Experimentally, unstrained Zn2SiO4 (willemite, R-3) has a band gap of 5.4 eV. When Zn2SiO4 phase II (+2.25% [110]/[001] shear strain) is calculated with PBE+D3(BJ), the calculated band-gap energy is 2.73 eV.
When ordered Hf0.5Zr0.5O2 (P-4m2) (+0.8% isotropic strain within the (001) plane) is calculated with GW (G0W0@LDA), the calculated band-gap energy is 5.97 eV.
When cubic perovskite YAlO3 is calculated with GW (G0W0@PBE), the calculated band-gap energy is 4.53 eV.
Measurements on PbSe (Fm-3m) find a band gap of 0.26 eV (rocksalt, direct). We ran HSE on rock salt PbSe and found that its calculated band-gap energy is 0.66 eV.